Computed values

When the dissociative attachment of a free electron to BHCl (gas phase, products BCl⁻ and H) is calculated with B2GP-PLYP-D3(BJ)//ωB97X-D3(BJ) (remark: not checked against measurements), the thermochemical threshold energy at 0 K is 2.83 eV. When the gas-phase dissociative electron attachment e⁻ + SiF(OH)2 → SiF(OH) + OH⁻ is calculated with B2GP-PLYP-D3(BJ)//ωB97X-D3(BJ) (remark: not checked against measurements), the thermochemical threshold energy at 0 K is 1.67 eV.